Within r2SCAN, the (001) surface of PdAu2In6 [Immm] (6.9 Å film) is found to have an average distance from each atom to its closest neighbor of 2.801 angstrom, a film thickness t from the outermost nuclear positions of 4.668 angstrom and a min. internuclear distance of 2.775 angstrom.

Within r2SCAN, La8AuZn2 [P-1] is found to have an a-axis lattice constant of 5.348 angstrom, a unit cell dimension b of 6.955 angstrom and a unit-cell edge length c of 9.797 angstrom.

Within PBEsol+SOC, EuOBr [P4/nmm] is found to have a N(E) within ~0.2 eV of EF of 1.800 states/eV per atom, a highest spin moment of any atom of 6.022 Bohr magnetons and a magnitude of the largest atomic orbital magnetic moment of 0.986 Bohr magnetons.

Within HSE06, the (11-20) surface of TlCdSbCl6 [P312] (3.4 Å film) is found to have a calculated E_gap of 3.23 eV.

Within N12, the (100) surface of YCu4Zn2 [I4/mmm] (15.9 Å film) (remark: doubtful: it includes the strain energy of another functional's geometry) is found to have a surface energy of 1.51 J m⁻².

A film, in (001) orientation, of Y2CoAl4Ge2 (about 10 Å thick (on the ordered crystal's own axes)) was studied in PBEsol, where its work function Φ equals 2.84 eV.

Within r2SCAN, a La_Zr center in ZrWMo2S8 [P3m1] (1 in 4) is found to have a N(E) within ~0.4 eV of EF of 0.111 states/eV per atom.

The (110) surface of RuNi2Cu [P4/mmm] (5.4 Å film) was studied in MACE-MPA-0 (machine-learned potential), where its surface energy equals 2.14 J m⁻².